First-principles data

* Sr3LaNb3O12 [R3]: r²SCAN largest electro-optic tensor element r<sub>ij</sub> 7.05 pm/V, largest product of the cubed refractive index and the Pockels coefficient 69.9 pm/V, max. EO figure of merit n³r/ε<sub>r</sub> (ε<sub>r</sub> parallel to the field) 1.53 pm/V